First-principles data

the aqueous cleavage of the Si-N bond of SiF3-NHCH3 (a cluster model of SiCN) by H3PO4, 3 further explicit waters, etchant at 1 mol/L, associative path by ωB97M-V/C-PCM//B3LYP-D4 (remark: this method missed its lab check; in ωB97M-V/SMD it lies below a neighboring minimum, so is no barrier from that side) => free energy of the H-transfer transition state TS4 relative to the isolated reactants at 25 °C -60.4 kJ/mol
substitutional Zn on the Ir site at the Σ3 (112)[1-10] symmetric tilt grain boundary of CsCl-type IrAl, 0.88 nm² per solute atom by RPBE (remark: not checked against measurements) => impurity segregation energy at the most favourable site with respect to a substitutional lattice site in bulk IrAl (negative = exothermic) -0.80 eV
(101)-oriented α-cristobalite SiO₂ with a single-silanol surface concentration of 4.9 × 10¹⁴ cm⁻², C atom (in C4H12NSi; bonded to 2 H, N and C; one of 2 alike) of the adsorbed product of the step O-H* + SiH2(NEt2)2 → O-SiH2(NEt2)* + HNEt2, surface coverage 0.61 nm⁻² by r2SCAN ΔSCF on r2SCAN+rVV10 geometries (remark: not checked against measurements; the product may have lower forms) => C 1s CLS relative to the free SiH2(NEt2)2 molecule, C bound to 2 H, N and C 0.11 eV
Sr-Hf codoped zincblende AlN with 8.33% and 8.33% of the cations replaced, respectively, σ = 0, single SQS configuration, Al₄₀Sr₄Hf₄N₄₈ by DFT-LDA (remark: not checked against measurements) => energy relative to the wurtzite phase 49.4 meV per formula unit
NTa (P-62m), helium trapped by the tantalum vacancy, minimum-energy site among the crystallographically distinct Ta positions by PBEsol on rescaled r2SCAN geometries (remark: not checked against measurements) => log10 of the vacancy concentration per host atom required to trap 50% of the He at 100 °C -53.6, log10 of the vacancy concentration per host atom required to trap 50% of the He at 400 °C -29.7, log10 of the vacancy concentration per host atom required to trap 50% of the He at 800 °C -18.7
amorphous oxide with a metal composition of In:Ga:Zn = 1:3:6, O atom (bonded to 4 Zn at 1.89 to 2.05 Å), pristine structure from quench run 7 by r²SCAN (remark: such values missed their lab check; a learned potential made the glass) => ¹⁷O quadrupole coupling constant (C_Q) -1.95 MHz, asymmetry parameter η of the electric field gradient tensor 0.69
C_i near the Al₂O₃/4H-SiC(0001) interface, 1.1 Å from the Si-face 4H-SiC (0001) interface (interface 1) into the amorphous Al₂O₃, (1 Al + 2 O) bonded at q = +2, (3 Al + 1 O) bonded at q = -2 by HSE (remark: one site in one model; a metastable level; includes a wider rearrangement of the stack; its depth differs with its charge; this method missed its lab check) => (0/-1) charge transition level above the VBM of 4H-SiC 2.66 eV, 0/-1 defect level measured down from the conduction-band bottom of 4H-SiC 0.48 eV, 0/-1 CTL referenced to the VBM of amorphous Al₂O₃ 4.37 eV, depth of the (0/-1) defect level below the conduction band edge of amorphous Al₂O₃ 1.07 eV
amorphous-phase In₂O₃, O atom (neighbours In at 2.10 Å (which has 5 O), In at 2.15 Å (5 O), In at 2.17 Å (6 O), In at 2.18 Å (6 O)), pristine structure from quench run 6 by r2SCAN ΔSCF (remark: not checked against measurements; a learned potential made the glass) => oxygen 1s core-level binding energy minus its mean value in the film without defects 0.36 eV
α-GeSe (Pnma), Au on Ge's site by DD-RSH-CAM (remark: a further charge may be stable; this method missed its lab check) => highest stable charge state 0.00 e
Ta(CH₃O)₄* → Ta(CH₃O)₃* + CH₃O* on O-precovered, Al-terminated Al₃Ta(110) (10.8 O/nm²), periodic surface cell of 1.4 square nanometres by optB88-vdW//rev-vdW-DF2 (remark: the same calculation in rev-vdW-DF2 missed its lab check on clean surfaces' barriers; the surface itself rearranges; the layer rearranges into a lower form than its reference; the layer has a lower arrangement that the search missed; the barrier may be too high, as the path starts above the reactants' lowest state; the saddle has no imaginary mode on a rigid slab; counts from the reactant's rearranged layer; the barrier may be too low, as DFT didn't follow the whole path) => activation barrier relative to the adsorbed reactant 1.20 eV
a free-standing (001) film of 6 cation layers cut from α-PbO2-type (Pbcn) TiO2, indexed on a 4.5 × 5.5 × 4.9 Å cell, 2×1 cell, with 2 HF taken up on each face per 50 Å² cell by r2SCAN+rVV10 (remark: not checked against measurements) => in-plane surface stress τ in the direction of the 9.07 Å cell vector (positive in tension) 0.09 N/m, in-plane surface stress normal to the 9.07 Å lattice vector (positive = tensile) -0.17 N/m, absolute shear surface stress along the 9.07 Å lattice vector 0.03 N/m
zinc-blende GaAs (F-43m), C on As's site next to a vacancy of As, net spin 0 μB at charge 0 and 1 μB at charge -1, in a metastable form at charge 0 by HISS (remark: one charge is never the lowest (negative U)) => configuration coordinate displacement ΔQ for the 0/-1 transition 4.90 amu^½ Å, maximum atomic displacement between charge states 0 and -1 0.54 angstrom
Al₃Pd₂ (P-3m1) by PBEsol + non-self-consistent spin-orbit coupling on rescaled r2SCAN geometries (remark: not checked against measurements) => area-normalized bulk ballistic conductance G_bal/A along [10-10] at room temperature 0.567 ×10¹⁵ S/m²
the aqueous equilibrium [La(NO3)(H2O)7]²⁺ ⇌ [La(NO3)(OH)(H2O)6]⁺ + H⁺, ligand, in any protonation state: nitrate by PBE0-D3(BJ)/SMD//B3LYP-D4 with 12 explicit outer waters (remark: the same calculation in ωB97M-V/SMD missed its lab check; the method's mean absolute error on like measurements is 2.2 log units) => pK_a at 25 °C 10.4
diamond cubic Si, Se_Si–As_Si, charge 0, spin 1/2, about C3v symmetry, nucleus: Si with 4 Si at 2.34 to 2.36 Å, 5.8 Å from the atom with the most spin, mean of 3 alike by DD-PBE0 on HSE06 geometries (remark: probably depends on the cell's size; the isotropic part lacks core polarization) => isotropic hyperfine interaction with the ²⁹Si nucleus -17.9 MHz, ²⁹Si dipolar hyperfine coupling T (A∥ = a_iso + 2T) -0.42 MHz
the reactant complex of the gas-phase ligand exchange Hf(C2H5)2F2 + Zn(C2H5)2 → Hf(C2H5)3F + Zn(C2H5)F, singlet by ωB97X-D3(BJ) => interatomic distance R(Hf-F) for the bond cleaved during the reaction 1.97 angstrom, Mayer bond order (MBO) of the Hf–F bond cleaved during the reaction 0.81, interatomic distance R(Zn-C) for the bond cleaved during the reaction 2.01 angstrom, Mayer bond order (MBO) of the Zn–C bond cleaved during the reaction 0.80, Hf-C bond distance (bond that forms during the reaction) 2.66 angstrom, Mayer bond index of the Hf-C bond that the reaction creates 0.21
SiTi (Pnma), interstitial helium (Heᵢ) diffusion, highest saddle point along the three-dimensional migration path, He adjacent to 1 Ti and 1 Si by r²SCAN (remark: rough, from a coarse k-mesh) => relaxation volume 10.6 Å^3
isolated slab with 6 metal-atom layers built from bulk P42/nmc ZrO₂ in the (101) orientation, 1 Ca on Zr sites and 1 O vacancy per 45 Å² cell, dopants in the innermost layers, clean surfaces, indices of the 3.6 × 3.6 × 5.2 Å bulk cell by r2SCAN+rVV10 (remark: not checked against measurements; the doped film is only metastable) => dopant-induced mean bond-vector change of cation layer 1 (counted from each surface and averaged over both faces) 0.22 angstrom, dopant-induced mean bond-vector change of cation layer 2 (counted from each surface and averaged over both faces) 0.29 angstrom, dopant-induced mean bond-vector change of cation layer 3 (counted from each surface and averaged over both faces) 0.26 angstrom
C at the Σ13 (431)[-111] symmetric tilt grain boundary in bcc W, most stable interstitial site, one solute atom per 1.02 nm² by r²SCAN (remark: this method missed its lab check) => segregation energy from interstitial solution in bulk tungsten (negative when the solute is bound) -2.33 eV
OH-terminated m-HfO₂(001) (7.6 bridging OH nm⁻²), Mo atom (bonded to 2 O and 2 Cl, and to O of the surface) of intact adsorbed MoO2Cl2, surface coverage 0.95 nm⁻² by r2SCAN on r2SCAN+rVV10 geometries => ground-state QTAIM charge of Mo 2.58 e
gaseous GaH(hmds), name: (bis(trimethylsilyl)amido)hydridogallium by ωB97M-V//ωB97X-D3(BJ) (remark: not checked against measurements) => adiabatic ionisation energy 5.83 eV
amorphous oxide with a metal composition of In:Ga:Zn = 1:4:1, O atom (bonded to 3 Ga; 2.73 Å from the defect) at interstitial H (charge -1; as a hydroxyl; nearest metals Ga at 2.4 Å, Ga at 2.4 Å, Ga at 2.5 Å, In at 2.6 Å and Ga at 2.8 Å) by LAK on r2SCAN geometries (remark: such values missed their lab check; a learned potential made the glass; metals trap two of the electrons, and in HSE06 such forms are almost never as stable as charge +1; includes a lasting rearrangement of the glass) => ¹⁷O quadrupole coupling constant (C_Q) 4.55 MHz
Ni₃Si (Pm-3m), molybdenum diffusion via vacancies, substitutional on the Ni site, paired with V_Ni by r²SCAN (remark: not checked against measurements) => vacancy–solute binding energy, positive for attraction 0.32 eV
amorphous In-Ga-Zn oxide (In:Ga:Zn = 1:2:1), Zn atom (neighbours O at 1.90, 1.93 and 2.01 Å; nearest metal Ga at 3.18 Å; 2.15 Å from the defect) at an O vacancy holding one H (charge 0; as H on metal; the missing O was bonded to 1 In, 1 Ga and 1 Zn; nearest metals Ga at 1.8 Å, Zn at 2.2 Å, In at 2.5 Å, Zn at 3.2 Å and Ga at 3.2 Å) by HSE06 on r2SCAN geometries (remark: a learned potential made the glass; this form is never the stable one in HSE06) => s-projected atomic spin population (PAW sphere) 0.009 electrons, p-projected spin density integrated over the atomic PAW sphere 0.014 electrons, l = 2 spin population in the atom's PAW augmentation sphere 0.007 electrons